Zn2SnGeN4 (Pmn21) was studied in DD-r2SCANH with spin-orbit coupling, where its DD-r2SCANH minimum direct gap minus fundamental gap equals 0.00 eV.

Within DD-r2SCANH with spin-orbit coupling, CuZnScO3 (R3m) is found to have a DD-r2SCANH minimum direct gap minus fundamental gap of 0.92 eV.